Computed values

Q: What does B2GP-PLYP-D3(BJ)//ωB97X-D3(BJ) give for the reaction SOF4(g) + e⁻ → SF4(g) + O⁻(g) (remark: not checked against measurements)?
A: The thermochemical threshold energy at 0 K is 2.19 eV.

Q: What does CCSD(T)//ωB97X-D3(BJ) give for GeClI⁺ formation from gas-phase GeClI2 (e⁻ + GeClI2 → GeClI⁺ + I + 2e⁻) (remark: not checked against measurements)?
A: The thermochemical threshold energy at 0 K is 10.30 eV.

Task: estimate the PBE0-D3(BJ)//ωB97X-D3(BJ) result for the gas-phase dissociative electron attachment e⁻ + Pd(PF3)2 → Pd(PF3)⁻ + PF3 (remark: not checked against measurements).
Answer: thermochemical threshold energy at 0 K 0.62 eV

Task: estimate the r2SCAN-D4//ωB97X-D3(BJ) result for the gas-phase dissociative electron attachment e⁻ + SiMe3(CH2tBu) → SiMe3⁻ + CH2tBu (remark: not checked against measurements).
Answer: thermochemical threshold energy at 0 K 2.72 eV

Task: estimate the PBE0-D3(BJ)//ωB97X-D3(BJ) result for the gas-phase dissociative electron attachment e⁻ + Te(tBu)F → Te(tBu)⁻ + F (remark: not checked against measurements).
Answer: thermochemical threshold energy at 0 K 1.78 eV

Q: What does ωB97M-V//ωB97X-D3(BJ) give for the gas-phase ion-pair formation e⁻ + ZnCpCl → ZnCl⁻ + Cp⁺ + e⁻ (remark: not checked against measurements)?
A: The thermochemical threshold energy at 0 K is 9.08 eV.

Task: estimate the B2GP-PLYP-D3(BJ)//ωB97X-D3(BJ) result for the gas-phase dissociative ionization e⁻ + C2H3F → CHF + CH2⁺ + 2 e⁻ (parent molecule: fluoroethylene) (remark: this method's mean absolute error is over its lab check's limit).
Answer: thermochemical threshold energy at 0 K 17.22 eV

Q: What does CCSD(T)//ωB97X-D3(BJ) give for the polar dissociation of an isolated SO2F molecule to SOF⁺ and O⁻ by electron impact (remark: not checked against measurements)?
A: The thermochemical threshold energy at 0 K is 11.94 eV.

Task: estimate the CCSD(T)//ωB97X-D3(BJ) result for the gas-phase ion-pair formation e⁻ + PCl2(NHMe) → PCl(NHMe)⁺ + Cl⁻ + e⁻ (remark: not checked against measurements).
Answer: thermochemical threshold energy at 0 K 6.79 eV

Task: estimate the B2GP-PLYP-D3(BJ)//ωB97X-D3(BJ) result for dissociative electron attachment to gas-phase LiF producing Li⁻ and F (remark: not checked against measurements).
Answer: thermochemical threshold energy at 0 K 5.39 eV

Q: What does PBE0-D3(BJ)//ωB97X-D3(BJ) give for the gas-phase dissociative ionization e⁻ + Hf(MeCp)2Me(OMe) → Hf(MeCp)2Me + OCH3⁺ (rearranged) + 2 e⁻ (remark: not checked against measurements)?
A: The thermochemical threshold energy at 0 K is 11.76 eV.

Task: estimate the ωB97M-V//ωB97X-D3(BJ) result for the gas-phase dissociative ionization e⁻ + AlBr2I → AlBrI + Br⁺ + 2 e⁻ (remark: not checked against measurements).
Answer: thermochemical threshold energy at 0 K 15.84 eV